crystal, symmetry, case, functional, remark, result
rhombohedral GeSb2Te4, "R3m, rhombohedral", "isolated sheet, 1 layer", rev-vdW-DF2, -, calculated band gap 0.4 eV
orthorhombic Ta2NbWMo2, "Cmm2, orthorhombic", "Hf_{Nb}, 1 in 4", r2SCAN+D3(BJ)-ATM, doubtful: it includes the strain energy of another functional's geometry, substitution energy 0.6 eV